We ran r2SCAN, at 300 K with vibrations on olivine-type GaYCaO4 and found that its V(300 K) from r2SCAN with phonon contributions is 14.19 Å^3/atom. We ran derived from AMSET without the carriers' screening of phonons (r2SCAN's bands fitted to HSE06's, with spin-orbit coupling), and from the phonons' Boltzmann equation (r2SCAN) on GaAlAsP (R3m) (temperature: 600, bands: hse06, carriers: holes, doping: 19) and found that its peak p-type ZT at 600 K with the lattice thermal conductivity scaled from 300 K is 0.052. When 2H-ScCuO2 (#194) is calculated with r2SCANh, the ΔHf is -2.64 eV/atom. We ran r2SCANh on monoclinic Nb2SrO6 and found that its electronic part of the relative permittivity (εel) is 4.46, its frequency of the lowest Γ-point optical mode is 83 1/cm and its highest Γ-point phonon frequency including LO–TO splitting is 908 1/cm. When IrFeCa2O6 double perovskite is calculated with r2SCAN with the gap of HSE06, with independent particles, the imaginary part of the film's refractive index at 365 nm is 1.02 and the film refractive index at 365 nm is 2.32. We ran r2SCAN on PbCa6O8 (#225) and found that its density is 4.34 g cm⁻³, its energy relative to competing phases is 25 meV atom⁻¹ and its cohesive energy (E_coh) is 5.33 eV/atom. We ran r2SCAN on an Ag2Mg10Ba(021) slab (#69) and found that its work function Φ is 3.51 eV. We ran Meep, on r2SCAN on Ga5Zr3 (#63) and found that its contrast for dense lines and spaces on the mask is 91.0 % and its mask's best-focus shift between two pitches is 9.4 nm. We ran AMSET without the carriers' screening of phonons (r2SCAN's bands fitted to HSE06's, without spin-orbit coupling) on Bi2SeS2 (#62) (temperature: 600, bands: hse06, carriers: electrons, doping: 19) and found that its μe (AMSET, 600 K) is 25 cm²/Vs, its electron drift mobility along the second-best axis at T = 600 K from AMSET is 19 cm²/Vs, its POP share of the total electron scattering rate at 600 K (pure crystal) is 97 %, its polar optical phonon scattering rate of electrons in the pure crystal at 600 K is 174.1 per ps, its μn from AMSET at 600 K and 10¹⁹ electrons/cm³ is 24 cm²/Vs and its AMSET n-type conductivity at 600 K for n = 10¹⁹ cm⁻³ is 39 S/cm. When Zn3Se2S (#9) is calculated with r2SCAN+rVV10, the modulus of rigidity is 32 GPa and the modulus of elasticity in tension is 83 GPa. We ran r2SCAN on a TaMnO4(111) slab (#2) and found that its IP is 6.31 eV. We ran r2SCAN+rVV10 on a LaSbTe(001) slab (#129) and found that its work function Φ is 5.46 eV. When Sb2SiO5 (#36) is calculated with HSE06, the V/N is 13.9 Å^3/atom. We ran r2SCAN on AgAcSe2 (#14) and found that its calculated energy band gap is 1.37 eV. We ran Boltzmann equation in r2SCAN+rVV10, with Ca's mass set to 87.6 on Ca2TeCl2 (#164) (temperature: 300, mass of: Ca, mass: 87.6) and found that its orientation-averaged phonon thermal conductivity at 300 K from the Boltzmann transport equation using r²SCAN and a modified mass for one element is 1.88 W/m-K, its maximum directional κL at 300 K from the r2SCAN phonon Boltzmann transport equation with one element's mass modified is 1.98 W/m-K, its lowest directional κL at 300 K (r2SCAN, phonon BTE, mass of one element altered) is 1.82 W/m-K, its lattice thermal conductivity anisotropy κ_max/κ_min at 300 K with one element's mass changed (BTE, r2SCAN) is 1.09, its κ_lat (avg., isotopically pure, 300 K, r2SCAN-BTE, mass of one element modified) is 1.89 W/m-K and its average frequency-normalised phonon broadening at 300 K from Boltzmann transport in r2SCAN with a modified mass for one element is 4.29 %. When CuAlTe2 (I-42d) (temperature: 900, bands: hse06, carriers: electrons, doping: 19) is calculated with strained cells' levels (r2SCAN, without spin-orbit coupling), the conduction-band deformation potential is 5.4 eV.